{"compound": "Ba2MnB2O6 (1 0 0) surface", "space_group": "C2/m, #12", "system": "slab thickness = 12.5 Å", "method": "PET-OMat-S (machine-learned potential)", "remark": "not the ground state", "surface energy γ [J/m2]": 0.6}
{"compound": "Y2Zr2N3", "space_group": "C2/m", "system": "(001) surface, 16.6 Å film", "method": "r2SCAN+D3(BJ)-ATM+SOC", "density of states N(E) averaged over approximately E_F ± 0.2 eV [states/eV per atom]": 0.509}
{"compound": "Na2CdBr4", "space_group": "Cmmm, #65", "system": "neutral interstitial Cd, 28 atoms per supercell, pure elements as reference", "method": "HSE06 hybrid DFT", "remark": "doubtful: it includes the strain energy of another functional's geometry", "defect formation energy [eV]": 1.6}
{"compound": "ordered In0.5Ga0.5MnO3", "space_group": "R3, #146", "system": "neutral Ga-on-Mn antisite defect (site 1 of 2), 40 atoms per supercell, pure elements as reference", "method": "DFT (PBEsol)", "defect formation energy [eV]": -0.5}
{"compound": "Ba12Sr10CaMg", "space_group": "C2/m, #12", "method": "WC", "remark": "doubtful: it includes the strain energy of another functional's geometry", "heat of formation [eV/atom]": 0.1}
{"compound": "LaYO3 (10-11) surface", "space_group": "P6/mmm, #191", "system": "slab thickness = 16.2 Å", "method": "r2SCAN meta-GGA", "electron affinity (EA) [eV]": 1.6}
{"compound": "W2Si", "space_group": "I4/mcm", "system": "neutral Si vacancy, 24-atom cell, Si-rich", "method": "r2SCAN meta-GGA", "defect formation energy [eV]": 2.1}
{"compound": "GeS2", "space_group": "P2_1/c, #14", "method": "HSE06+D3(BJ)", "remark": "doubtful: it includes the strain energy of another functional's geometry", "heat of formation [eV/atom]": -0.5, "observed": "GeS2 (phase not stated): formation enthalpy = -125.4 kJ/mol, or -0.4332 eV/atom (298 K)"}
{"compound": "SrMnPdAs2 (1 0 0) surface", "space_group": "I-4m2, #119", "system": "slab thickness = 8.3 Å", "method": "optB86b-vdW", "remark": "doubtful: it includes the strain energy of another functional's geometry", "surface energy γ [J/m2]": 1.1}
{"compound": "BaCaZnP2 (1 0 0) surface", "space_group": "Cmc2_1, #36", "system": "slab thickness = 8.3 Å", "method": "HSE12s+SOC", "electron affinity (EA) [eV]": 2.3}
{"compound": "La5Au", "space_group": "P4/mmm, #123", "method": "DFT (PBEsol)", "calculated band-gap energy [eV]": 0.0}
{"compound": "TaRuPt2", "space_group": "P4/mmm", "system": "neutral O interstitial, 32-atom cell", "method": "OFR2", "density of states N(E) averaged over approximately E_F ± 0.4 eV [states/eV per atom]": 0.584}
{"compound": "Ba8SrPt4", "space_group": "P-1", "system": "neutral Ba vacancy (site 1 of 4), 26-atom cell", "method": "r2SCAN meta-GGA", "average nearest-neighbor outward relaxation at the defect site [Å]": 0.149, "largest atomic shift in the host crystal [Å]": 0.233}
{"compound": "Mg2Cd4Zn2PTe7", "space_group": "Cm, #8", "system": "two solute atoms far from each other", "method": "r2SCAN+D4", "remark": "doubtful: the reference from which the result counts may be unsound", "pairwise interaction energy ΔE_int (positive = repulsive) [eV]": 0.026}
{"compound": "Cs2MoCl4Br2", "space_group": "I4/mmm, #139", "system": "K on the Cs site, 1 out of 8", "method": "r2SCAN+D3(BJ)-ATM", "calculated largest gap near E_F [eV]": 0.538, "calculated E_LUMO − E_HOMO [eV]": 0.159}
{"compound": "beta-SrGeP2O8", "system": "Si on the P site, 1 out of 8", "method": "DFT (PBEsol)", "net spin magnetization integrated over the cell [Bohr magnetons]": 0.960, "maximum atom-resolved spin moment [Bohr magnetons]": 0.265}